First-principles data

r2SCAN run on La3Cu2Sn4 [C2/m, monoclinic], -1% biaxial strain in the (100) plane finished: cell length a = 12.03 Å, lattice parameter b = 4.531 Å, lattice constant c = 8.915 Å, density = 7.111 g/cm^3, nearest-neighbor distance averaged over all atoms = 2.764 Å, shortest La–X distance (X in the first shell) = 3.228 Å
RS-DDH run on zinc-blende BeS [F-43m], +1% biaxial strain in the (001) plane finished: computed direct gap E_g,dir = 7.082 eV
TASK run on Hf2ZrTiO8 [C2/m, monoclinic] (remark: doubtful) finished: effective mass of electrons = 1.23 m₀
sX-LDA run on ScPb2TaO6 [P4/mbm], -1% uniaxial strain along [100] finished: computed direct gap E_g,dir = 2.364 eV